Calculated properties

r2SCAN meta-GGA run on Tb2PS (R-3m) finished: density = 7.11 g/cm^3, energy above the convex hull of competing phases = -6 meV per atom, density of states at the Fermi level = 0.30 per eV per atom
r2SCANh run on BaSeF (C2/m) finished: density = 5.15 g/cm^3, energy above the convex hull of competing phases = 99 meV per atom